DFT results

PET-OMat-S+D3(BJ) (machine-learned potential) run on Zn6SSe3Te2 in P3m1 finished: lowest optical phonon at the zone centre (negative if imaginary) = 24.99 cm⁻¹
PET-OMat-S (machine-learned potential) run on Ag3InO2 in R-3m, at 7.5 GPa finished: lowest optical phonon at the zone centre (negative if imaginary) = 42.29 cm⁻¹
PET-MAD-S 1.6 (machine-learned potential) run on TaCr3CN3 in P3m1, -0.8% uniaxial strain along [0001] finished: lowest optical phonon at the zone centre (negative if imaginary) = 139.7 cm⁻¹
DFT (LDA) run on Nb3Hf in P-6m2 finished: lowest optical phonon at the zone centre (negative if imaginary) = -93.78 cm⁻¹
PBEsol+D3(BJ) run on In3BP4 in P-43m finished: lowest optical phonon at the zone centre (negative if imaginary) = 66.10 cm⁻¹
MACE-MPA-0 (machine-learned potential) run on PdTe2 in Pa-3, at 2 GPa finished: lowest optical phonon at the zone centre (negative if imaginary) = 41.57 cm⁻¹
DFT-PBEsol run on NaAgO in P4/nmm finished: lowest optical phonon at the zone centre (negative if imaginary) = -168.7 cm⁻¹
DFT-PBEsol run on SnNbO3 in Pm-3m finished: lowest optical phonon at the zone centre (negative if imaginary) = -79.29 cm⁻¹
DFT-r2SCAN run on WO3 in P-42_1m, +1.5% uniaxial strain along [110], other dimensions held finished: lowest optical phonon at the zone centre (negative if imaginary) = 33.53 cm⁻¹
DFT-PBE run on NaKH2S2 in Pm, -0.5% biaxial strain in the (001) plane finished: lowest optical phonon at the zone centre (negative if imaginary) = 45.76 cm⁻¹, mean electronic relative permittivity = 2.968, long-wavelength refractive index (mean over directions) = 1.723
rev-vdW-DF2 run on CsGeCl3 in Pm-3m, on the lattice of CsGeBr3 finished: lowest optical phonon at the zone centre (negative if imaginary) = -170.9 cm⁻¹
r²SCAN+D3(BJ)-ATM run on Ga3InTe2Se2 in P3m1 finished: lowest optical phonon at the zone centre (negative if imaginary) = 16.47 cm⁻¹
DFT (LDA) run on fluorite-type CoSi2 in Fm-3m, -4.5% biaxial strain in the (001) plane finished: lowest optical phonon at the zone centre (negative if imaginary) = 310.8 cm⁻¹
DFT (LDA) run on CdI2-type HfSe2 finished: lowest optical phonon at the zone centre (negative if imaginary) = 104.7 cm⁻¹
EAM (force field) run on Ni2PtPd in P4mm finished: lowest optical phonon at the zone centre (negative if imaginary) = 96.13 cm⁻¹
DFT-PBE run on AlGaYN3 in Cm, +3% uniaxial strain along [100] finished: lowest optical phonon at the zone centre (negative if imaginary) = 132.7 cm⁻¹, mean electronic relative permittivity = 5.884, long-wavelength refractive index (mean over directions) = 2.426
PBE+D3(BJ) run on AlCuI4, free-standing 2D crystal, +1% biaxial strain in its plane finished: lowest optical phonon at the zone centre (negative if imaginary) = -80.72 cm⁻¹
PET-OMat-S (machine-learned potential) run on Ru2P in Fm-3m finished: lowest optical phonon at the zone centre (negative if imaginary) = 187.8 cm⁻¹
GFN1-xTB (tight binding) run on 3R-MoSSe, +2% uniaxial strain along [11-20] finished: lowest optical phonon at the zone centre (negative if imaginary) = 163.6 cm⁻¹
MACE-MPA-0 (machine-learned potential) run on B2 HfRu in Pm-3m, -3% biaxial strain in the (110) plane, other dimensions held finished: lowest optical phonon at the zone centre (negative if imaginary) = 162.1 cm⁻¹
PET-OMAD-S (machine-learned potential) run on Sn3CuAu2 in Cmc2_1 finished: lowest optical phonon at the zone centre (negative if imaginary) = 28.81 cm⁻¹
PET-OMAD-S (machine-learned potential) run on GeSe, free-standing 2D crystal, -1.5% biaxial strain in its plane finished: lowest optical phonon at the zone centre (negative if imaginary) = 72.97 cm⁻¹
PET-OMat-S (machine-learned potential) run on MoZrHf2N4 in P3m1 finished: lowest optical phonon at the zone centre (negative if imaginary) = 72.94 cm⁻¹
DFT (LDA) run on CSi3 in P3m1 finished: lowest optical phonon at the zone centre (negative if imaginary) = 140.7 cm⁻¹
DFT-PBEsol run on Be2HgCdS4 in P3m1 finished: lowest optical phonon at the zone centre (negative if imaginary) = 23.94 cm⁻¹
MACE-MPA-0 (machine-learned potential) run on spinel Y2CdSe4 in Fd-3m finished: lowest optical phonon at the zone centre (negative if imaginary) = 50.23 cm⁻¹
PET-OMAD-S (machine-learned potential) run on GaAl4YN6 in P3m1 finished: lowest optical phonon at the zone centre (negative if imaginary) = 42.79 cm⁻¹
DFT-r2SCAN run on TaNbP2 in P-6m2 finished: lowest optical phonon at the zone centre (negative if imaginary) = 125.9 cm⁻¹
DFT-PBEsol run on KAgBr2 in P-3m1, -0.75% biaxial strain in the (0001) plane finished: lowest optical phonon at the zone centre (negative if imaginary) = 64.28 cm⁻¹, mean electronic relative permittivity = 3.879, long-wavelength refractive index (mean over directions) = 1.970, birefringence (extraordinary less ordinary index) = -0.093
PBE+D3(BJ) run on AuBr in P42/ncm, -1.6% biaxial strain in the (001) plane finished: lowest optical phonon at the zone centre (negative if imaginary) = 21.34 cm⁻¹, mean electronic relative permittivity = 6.624, long-wavelength refractive index (mean over directions) = 2.574
vdW-DF-C09 run on NiTe in P63/mmc, on the lattice of CrTe finished: lowest optical phonon at the zone centre (negative if imaginary) = 41.81 cm⁻¹
DFT-PBEsol run on Sc5AlN6 in P-6m2 finished: lowest optical phonon at the zone centre (negative if imaginary) = 140.3 cm⁻¹, mean electronic relative permittivity = 7.479, long-wavelength refractive index (mean over directions) = 2.735